DFT results

MACE-MPA-0 (machine-learned potential) run on Fe2Pd4CuPt (space group Cmmm), at 4 GPa finished: lowest optical phonon frequency at Γ (imaginary shown as negative) = 49.39 cm⁻¹
GGA-PBEsol run on LuMo5 (space group P4/mmm), uniaxial [100] strain of +1%, laterally clamped finished: lowest optical phonon frequency at Γ (imaginary shown as negative) = 69.49 cm⁻¹
GFN1-xTB (tight binding) run on Pb7HgTe8 (space group Pmmm) finished: lowest optical phonon frequency at Γ (imaginary shown as negative) = 20.67 cm⁻¹
PET-OMAD-S (machine-learned potential) run on AgCu8 (space group I4/mmm), under biaxial strain of +2.4% in the (001) plane finished: lowest optical phonon frequency at Γ (imaginary shown as negative) = 65.12 cm⁻¹
PBE0 run on AgAlSe2 (space group P3m1), +0.75% uniaxial strain along [1-100] finished: lowest optical phonon frequency at Γ (imaginary shown as negative) = 37.71 cm⁻¹
r²SCAN run on chalcopyrite silver aluminium sulfide (space group I-42d), under biaxial strain of -1.2% in the (001) plane finished: lowest optical phonon frequency at Γ (imaginary shown as negative) = 35.86 cm⁻¹, directionally averaged lattice thermal conductivity κL at 300 K = 1.314 W/mK, lattice thermal conductivity perpendicular to the c axis at 300 K = 1.356 W/mK, c-axis component of the lattice thermal conductivity tensor at 300 K = 1.231 W/mK, mean κ_lat of the monoisotopic crystal at T = 300 K = 1.320 W/mK
r²SCAN run on VMo3Cu4Al4 (space group I4mm), pressurized to 4 GPa finished: lowest optical phonon frequency at Γ (imaginary shown as negative) = 17.49 cm⁻¹
HSE06 run on Sr4BiTe2Br (space group I4/mmm) finished: lowest optical phonon frequency at Γ (imaginary shown as negative) = 45.66 cm⁻¹
GGA-PBEsol run on CaTlO6I (space group P312), in the BaTlO6I lattice (remark: doubtful: two programs disagree under PBEsol) finished: lowest optical phonon frequency at Γ (imaginary shown as negative) = -51.81 cm⁻¹
r²SCAN run on Ag2HgSnS4 (space group I-42m), uniaxially strained by -0.5% along [001] finished: lowest optical phonon frequency at Γ (imaginary shown as negative) = 23.09 cm⁻¹
SevenNet-0+D3(BJ) (machine-learned potential) run on GaAsO3 (space group R3m) finished: lowest optical phonon frequency at Γ (imaginary shown as negative) = 148.1 cm⁻¹
BEEF-vdW run on Ag3TaS3Te (space group R3m) finished: lowest optical phonon frequency at Γ (imaginary shown as negative) = 32.70 cm⁻¹
GGA-PBEsol run on MnFe2Pd3 (space group P4/mmm) (remark: not the ground state) finished: lowest optical phonon frequency at Γ (imaginary shown as negative) = 84.57 cm⁻¹
GGA-PBEsol run on IrRhPt10 (space group I4/mmm), under biaxial strain of +3% in the (001) plane finished: lowest optical phonon frequency at Γ (imaginary shown as negative) = 59.47 cm⁻¹
rVV10 run on VMo2TaS8 (space group Pmm2), +4.5% shear strain between [010] and [100] finished: lowest optical phonon frequency at Γ (imaginary shown as negative) = 19.86 cm⁻¹
GGA-PBEsol run on BaZnGa2Al (space group I-4m2), uniaxially strained by +1% along [001] finished: lowest optical phonon frequency at Γ (imaginary shown as negative) = 74.29 cm⁻¹
r²SCAN run on Sr3YO (space group Pm-3m) finished: lowest optical phonon frequency at Γ (imaginary shown as negative) = -50.61 cm⁻¹
MACE-MPA-0 (machine-learned potential) run on MnPb4 (space group Im-3m) finished: lowest optical phonon frequency at Γ (imaginary shown as negative) = -30.61 cm⁻¹
LDA run on TlScF6 (space group R-3), at 15 GPa (remark: doubtful: it relaxed to a cell whose proportions differ from the given one's by over 8%) finished: lowest optical phonon frequency at Γ (imaginary shown as negative) = -46.92 cm⁻¹
HSE06 run on double perovskite MgLa2GeO6, pressurized to 10 GPa finished: lowest optical phonon frequency at Γ (imaginary shown as negative) = 40.87 cm⁻¹
r²SCAN run on ordered ZnS0.2Se0.8 (space group R3m), under biaxial strain of +1.2% in the (11-20) plane finished: lowest optical phonon frequency at Γ (imaginary shown as negative) = 39.30 cm⁻¹
PET-OMat-S (machine-learned potential) run on Ge2Si3C3 (space group Pm) finished: lowest optical phonon frequency at Γ (imaginary shown as negative) = 132.8 cm⁻¹
SevenNet-l3i5 (machine-learned potential) run on Cs2H2SSe (space group Pm) (remark: doubtful: it relaxed to a cell whose proportions differ from the given one's by over 8%) finished: lowest optical phonon frequency at Γ (imaginary shown as negative) = 25.22 cm⁻¹
HISS+SOC run on cubic titanium trialuminide finished: lowest optical phonon frequency at Γ (imaginary shown as negative) = 280.4 cm⁻¹
GGA-PBEsol run on Ba2MgF6 (space group I4/mmm), biaxially strained by +1.5% in the (001) plane, cell otherwise fixed finished: lowest optical phonon frequency at Γ (imaginary shown as negative) = 60.25 cm⁻¹, orientationally averaged electronic relative permittivity εr,∞ = 2.529, static refractive index n(0) averaged over directions = 1.590, extraordinary minus ordinary refractive index = -0.015
GFN1-xTB (tight binding) run on spinel MgTi2O4, under biaxial strain of +1% in the (110) plane finished: lowest optical phonon frequency at Γ (imaginary shown as negative) = 58.08 cm⁻¹
PET-OMat-S (machine-learned potential) run on ordered GaP0.2As0.2Sb0.6 (space group R3m), uniaxially strained by +1% along [11-20] finished: lowest optical phonon frequency at Γ (imaginary shown as negative) = 34.17 cm⁻¹
SevenNet-l3i5 (machine-learned potential) run on strontium carbonate (space group Ama2) finished: lowest optical phonon frequency at Γ (imaginary shown as negative) = 53.96 cm⁻¹
MACE-MPA-0 (machine-learned potential) run on V6Nb (space group R-3) finished: lowest optical phonon frequency at Γ (imaginary shown as negative) = 117.7 cm⁻¹
r²SCAN run on SrCaCo4Ge4 (space group Cmmm) finished: lowest optical phonon frequency at Γ (imaginary shown as negative) = 109.4 cm⁻¹
HSE06 run on SrCu2SiSe2Te2 (space group C2) finished: lowest optical phonon frequency at Γ (imaginary shown as negative) = 45.64 cm⁻¹
GGA-PBEsol run on Cs4Mg2Zn2As3P (space group Fmm2) finished: lowest optical phonon frequency at Γ (imaginary shown as negative) = 54.97 cm⁻¹